First-principles data

With transition-state theory on RPBE with PBEsol's prefactor, we obtain for an isolated Cu adatom on 2 ML of pseudomorphic Cu on Pt(111) (remark: not checked against measurements; it's partly embedded in the top layer; the added element's arrangement is assumed; the prefactor is assumed, and may be tenfold off) a rate constant k_ex(25 °C) per path for exchange with a surface atom of 8.1e+07 s⁻¹, a rate constant k_ex(100 °C) per path for exchange with a surface atom of 7.4e+08 s⁻¹, a rate constant k_ex(250 °C) per path for exchange with a surface atom of 9.1e+09 s⁻¹ and a rate constant k_ex(400 °C) per path for exchange with a surface atom of 3.7e+10 s⁻¹.